ωB97M-V/C-PCM//B3LYP-D4 run on scission by aqueous OH⁻ of the Ge–N bond in a GeF3-NH2 cluster modeling the oxidized surface of germanium nitride, 3 additional explicit H₂O, etchant at 1 mol L⁻¹, associative reaction path (remark: this method missed its lab check) finished: Gibbs energy barrier at 25 °C (largest rise from the reactants or any minimum reached first) = 43.9 kJ/mol, log10 of the Eyring rate per bond in s⁻¹ (25 °C, 1 mol/L of etchant) = 5.1
r²SCAN ΔSCF on r²SCAN+rVV10 geometries run on F–Si(100)(2×1) with one Si–F bond per dimer atom, F atom (in C5H2F6O2; bonded to C; F-C 1.33 Å; one of 3 alike) of reacted hexafluoroacetylacetone (enol) (inserted into a surface Si-Si bond), adsorption density 0.85 nm⁻² (remark: its lab check passed, but had no case like this; other products may be lower) finished: core-level F 1s binding energy (from the vacuum level of the adsorbate-free surface, calibrated to one measured line) = 693.74 eV
r²SCAN run on amorphous mixed oxide of indium, gallium and zinc in the atomic proportions 2:1:3, O atom (bonded to 2 Ga and 1 Zn; 3.52 Å from the defect) at interstitial H (charge -1; as H on metal; nearest metals Zn at 1.7 Å, Ga at 1.8 Å, In at 2.6 Å, Ga at 3.0 Å and Zn at 3.0 Å) (remark: not checked against measurements; a learned potential made the glass; usually not the lowest form at this charge; without the cell's charged background, about 0.2 eV higher per unit of positive charge; with the core hole its sign may differ) finished: initial-state O 1s binding-energy shift (relative to its element's mean in the defect-free film) = -0.09 eV, initial-state O 1s binding-energy shift (relative to the same atom without the defect) = -0.01 eV
r²SCAN+rVV10 run on β-Si3N4(0001) with 6.0 NH2 and 6.0 NH per nm², band of the symmetric C-H stretch of CH3 bonded to C (one mode per cell) at the reacting site after the step N-H* + Ru(EtCp)(dmpd) → N-Ru(EtCp)* + Hdmpd (dmpd = 2,4-dimethylpentadienyl), 1.5 nm² cell (remark: the product may have lower forms) finished: mean length of the stretching bonds = 1.094 Å, Cartesian force constant between the bond's two atoms (along the bond) = 29.6 eV/Å²
DD-PBE0 run on substitutional Cl on the O site in amorphous Ga-Zn-O (Ga:Zn = 2:1), in place of an O atom that had two Ga neighbors at 1.83 and 1.84 Å and one Zn neighbor at 2.02 Å (remark: a learned potential made the glass; not checked against measurements; one site in one model; one of its charges may have a lower form; includes a lasting rearrangement of the glass) finished: transition level below conduction band (+1/-1) = 0.40 eV
r²SCAN+rVV10 run on shorted metal/ferroelectric/metal capacitor with a tetragonal BaTiO3 (001) film (space group P4mm) between a SrO-ended SrRuO3(001) bottom contact and a Pt(001) top contact, 17 cation planes thick, ending in TiO2, cubic perovskite SrRuO3 and fcc Pt strained to fit the film, abrupt single-domain model, polarized away from the top interface, reached by spontaneous reversal from the opposite polarity, planes counted from the interface that the polarization points away from (remark: not checked against measurements) finished: density of states at the Fermi level in cation plane 1 = 0.093 per eV per cation, density of states at the Fermi level in cation plane 2 = 0.0086 per eV per cation, density of states at the Fermi level in cation plane 3 = 0.0075 per eV per cation, density of states at the Fermi level in cation plane 4 = 0.00019 per eV per cation, density of states at the Fermi level in cation plane 5 = 0.00038 per eV per cation, density of states at the Fermi level in cation plane 6 = 5.4e-06 per eV per cation
optB88-vdW//rev-vdW-DF2 run on SiBr3CH3* → SiBr2CH3* + Br* on the Mo/Si-terminated (110) surface of tetragonal MoSi2 (remark: not checked against measurements) finished: reaction energy (each species adsorbed separately) = -0.43 eV
r²SCAN run on single silicon vacancy near the boundary between SiO2 and (001) Si0.5Ge0.5 epitaxially strained to Si, 0.9 Å into the Si0.5Ge0.5 from interface 1, at a site bonded to 1 Ge + 2 O + 1 Si (remark: one site in one model; the defect moves or rebonds away from this site; not converged with the cell's size; the same calculation in HSE06 missed its lab check) finished: transition level above valence band of Si0.5Ge0.5 (0/-1) = 0.38 eV
r²SCAN run on Pmc21 MgZnO2 doped with 1.3×10^21 cm^-3 Sb on Mg sites (6.25% substitution), ordered alloy, periodic array of neutral dopants, at the undoped r2SCAN lattice, site symmetry m (remark: not checked against measurements; another form is close in energy, and other methods may prefer it) finished: mean nearest-neighbor distance of Sb = 2.192 Å, shortest nearest-neighbor distance of Sb = 2.022 Å, longest nearest-neighbor distance of Sb = 2.698 Å, displacement of Sb from the lattice site = 0.14 Å, mean nearest-neighbor distance of the replaced atom in the undoped host = 1.964 Å, mean linear lattice strain if the cell were freed = 0.593 %
r²SCAN run on amorphous In-Ga-Zn oxide (In:Ga:Zn = 5:1:6), O atom (bonded to 3 In and 1 Zn; 3.57 Å from the defect) at an O vacancy holding one H (charge +1; as H on metal; the missing O was bonded to 3 In and 1 Ga; nearest metals Ga at 1.7 Å, In at 2.4 Å, In at 2.4 Å, In at 2.8 Å and Zn at 3.5 Å) (remark: not checked against measurements; a learned potential made the glass; without the cell's charged background, about 0.2 eV higher per unit of positive charge; with the core hole its sign may differ) finished: initial-state O 1s binding-energy shift (relative to its element's mean in the defect-free film) = 0.33 eV, initial-state O 1s binding-energy shift (relative to the same atom without the defect) = 0.03 eV
binary-encounter-Bethe (BEB) theory on G0W0 levels//ωB97X-D3(BJ) run on gaseous InMe(OH2), name: aqua(methyl)indium (remark: not checked against measurements) finished: electron energy at the peak of the ionization cross section = 72 eV
r²SCAN run on amorphous In-Ga-Zn oxide (In:Ga:Zn = 1:3:6), O vacancy holding one H (charge 0; as H on metal; the missing O was bonded to 3 In and 1 Zn; nearest metals Zn at 2.3 Å, In at 2.3 Å, In at 2.3 Å, In at 2.6 Å and In at 3.0 Å) (remark: not checked against measurements; a learned potential made the glass; it may ionize in a larger cell; this form is never the stable one in HSE06) finished: standard deviation of the whole ESR pattern from In, Ga and H hyperfine splittings = 465.9 mT, standard deviation of the whole ESR pattern from In, Ga and H hyperfine splittings (without the nucleus that adds most) = 47.8 mT, participation ratio of the spin (as a share of a cell of about 150 atoms) = 0.079